Simulation summary

Compound, System, Theory, Remark, out-of-plane polarisation at the film centre normalised to the bulk value [%]
a shorted capacitor of polar (Pca21) Hf0.5Zr0.5O2 (001) between RuAl(110) electrodes, "8 cation planes thick, ordered alloy, CsCl-type RuAl strained to fit the film, abrupt single-domain model, polarization counted from cubic fluorite, with 1/2 O removed and 1/2 F added for each outermost cation at its top interface, polarized toward the top interface", r2SCAN+rVV10, not checked against measurements, 109
ferroelectric o-phase (Pca21) Hf₀.₅Zr₀.₅O₂ (111) layer between two grounded Ru (0001) contacts, "6 cation planes thick, ordered alloy, hcp Ru strained to fit the film, abrupt single-domain model, polarization counted from cubic fluorite, with V in place of all the outermost cations and 1/2 O added for each outermost cation at its top interface, polarized away from the top interface", r2SCAN+rVV10, not checked against measurements, 96